DFT results

Calculations on Sn4Zn4Te7Se (space group Cm) with DFT (LDA) (remark: doubtful: it includes the strain energy of another functional's geometry) yield a mixing energy relative to SnZnSe$_{2}$ and SnZnTe$_{2}$ in the Pmn21 structure of 7.612 meV atom⁻¹.